an epitaxial Pd film lattice-matched in plane to bare cubic TaN(100) was studied in r2SCAN+rVV10, where its ε = (a_∥ − a_0)/a_0, with a_0 from the film's own fcc (100) equals 12.8 % and its in-plane misfit strain with respect to bcc (100) of the same atomic volume (positive in tension) equals 0.5 %.
Within a collision-limit estimate on PBE0-D3(BJ), the gas-phase reaction Zr(CH2tBu)Cl3 → ZrCl3 + CH2tBu (remark: not checked against measurements) is found to have an upper bound on log10(k∞/s⁻¹) at 200 °C of -10.8, an upper bound on log10(k∞/s⁻¹) at 300 °C of -5.5 and an upper bound on log10(k∞/s⁻¹) at 400 °C of -1.7.
the formation of H⁺ and NiCl by cleavage of the rearranged molecular ion NiHCl⁺ in the gas phase was studied in ωB97M-V//ωB97X-D3(BJ) (remark: not checked against measurements; an electronic state is unsure), where its D(0 K) equals 7.66 eV.
Within r2SCAN + T-matrix and Boltzmann transport, a W dopant on a C site in 3C-SiC (charge state +4, W relaxed off-center, resembling an interstitial–vacancy pair, free-carrier scattering neglected) (remark: this method missed its lab check on dopants that give free carriers; the defect's scattering is probably a little low; may not be converged in the phonon mesh) is found to have a threshold defect concentration (10% decrease in lattice thermal conductivity κ_lat, 300 K) of 9.1e+17 per cm³ and a threshold defect concentration (50% decrease in lattice thermal conductivity κ_lat, 300 K) of 1.5e+19 per cm³.
An In atom (bonded to 5 O; to 6 O without the defect; 3.86 Å from the defect) at interstitial H (charge -1; as a hydroxyl; nearest metals Ga at 2.3 Å, Ga at 2.4 Å, Ga at 3.0 Å, Ga at 3.0 Å and Ga at 3.1 Å) in reduced-density amorphous InGaZnO4 (ρ = 5.53 g cm⁻³) was studied in r2SCAN (remark: such values missed their lab check, which had only other elements; a learned potential made the glass; metals trap two of the electrons, and in HSE06 such forms are almost never as stable as charge +1; includes a lasting rearrangement of the glass), where its ¹¹⁵In NMR quadrupolar coupling parameter C_Q equals 264 MHz and its asymmetry parameter of the nuclear quadrupole interaction equals 0.36.
Within r2SCAN + Landauer transport, the bcc Mo(110)/fcc Cu(111) interface with 2.6 O atoms/nm² (listed bottom to top, common cell with 11:14 surface unit cells, peak strain 1.7%, successive crystals' close-packed directions rotated 4°) (remark: this method missed its lab check on sharp joins of pure metals; an idealized interface) is found to have an ASR (area-specific resistance) of 1.19 fΩ m², a mean probability of electron backscattering into the lower Mo for incidence from that side of 58.2 %, an average probability that an electron coming from the upper Cu is reflected of 56.8 % and a specific Landauer conductance (per unit area) of 0.4818 ×10¹⁵ S/m².
HF2⁻-induced cleavage in water of the Ge–Si bond in a Ge(OSiH3)2(SiH3)-SiH3 cluster representing SiGe below its native oxide layer (extra explicit waters: 3, etchant: 1 M, mechanism: associative) was studied in PBE0-D3(BJ)/SMD//B3LYP-D4 (remark: this method missed its lab check; the change with temperature is unreliable; rough, as its top isn't a saddle; ωB97M-V's barriers for Ge and SiGe are far above those from measured etch rates), where its log10(k_Eyring/s⁻¹) per bond at 80 °C with 1 mol/L etchant equals -10.6.
an unsupported 10-cation-layer slab model of the rutile (P42/mnm) TiO2 (101) surface (adsorbate-free) was studied in one-shot HSE06 on r2SCAN+rVV10 orbitals and geometries (remark: not checked against measurements), where its E_surf (mean of both faces) equals 1.11 J m-2.
Within HSE06-D3(BJ)//r2SCAN+rVV10, the reaction N-H* + HfCp(NMe2)3 → N-Hf(C5H5)(NMe2)2* + HNMe2 (HfCp(NMe2)3 = (cyclopentadienyl)tris(dimethylamido)hafnium) at a full inhibitor layer of benzenethiol (bound by PhSH + NH2* → C6H5S* + NH3; 3.4 per nm²), less one molecule per cell, on a-Si3N4 slab terminated by NH2 (4.3 nm⁻²) and NH (4.3 nm⁻²) (1.16 nm² surface unit cell) (remark: not checked against measurements; its edge-sharing tetrahedra may be unusually reactive; one patch of a glass that a learned potential made; the slab has a lower form) is found to have a ΔE_TS (vs. separated reactants) of 0.79 eV, an E_TS − E_IS, with the adsorbed state as initial state (IS) of 1.71 eV, a transition-state destabilization by the inhibitor (positive if raised), inhibited minus uninhibited surface at their respective best sites of 1.39 eV, a ΔE_rxn (separated reactants → adsorbed products) of 0.69 eV and a reaction energy including product desorption, relative to the separated reactants of 0.06 eV.
An O atom (bonded to 4 Zn at 1.91 to 2.10 Å) in amorphous Ga-Zn oxide (Ga:Zn = 1:5) (defect-free, quenched sample 1) was studied in r2SCAN (remark: such values missed their lab check; a learned potential made the glass), where its ¹⁷O C_Q equals 2.82 MHz and its asymmetry parameter of the nuclear quadrupole interaction equals 0.56.
Within r2SCAN+rVV10, a free-standing (112) film of 8 cation layers cut from tetragonal (P42/nmc) Hf0.5Zr0.5O2 (indexed on a 3.6 × 3.6 × 5.2 Å cell, Hf and Zr in alternate planes, at -3% biaxial strain, bare) (remark: not checked against measurements; the film left that phase as it relaxed, and what it became depends on the search) is found to have an excess stress per surface in the direction of the 4.91 Å cell edge (positive values tensile) of 1.42 N/m, an excess in-plane normal force per unit width per face perpendicular to the 4.91 Å cell edge (positive in tension) of 12.58 N/m and a magnitude of the shear component of the excess stress per face along the 4.91 Å axis of 0.01 N/m.
Within LAK ΔSCF on r2SCAN geometries, an O atom (neighbours Zn at 1.94 Å (which has 3 O), Zn at 1.97 Å (4 O), Zn at 1.99 Å (4 O), Zn at 2.00 Å (4 O); 3.18 Å from the defect) at an O vacancy (charge 0; the missing O was bonded to 1 In, 1 Ga and 2 Zn; nearest metals Ga at 1.8 Å, Zn at 1.9 Å, Zn at 2.4 Å, In at 2.5 Å and In at 3.4 Å) in amorphous oxide with a metal composition of In:Ga:Zn = 3:1:2 (remark: not checked against measurements; a learned potential made the glass) is found to have a core-electron binding energy shift ΔCEBE of O 1s from the O mean in the defect-free film of 0.21 eV.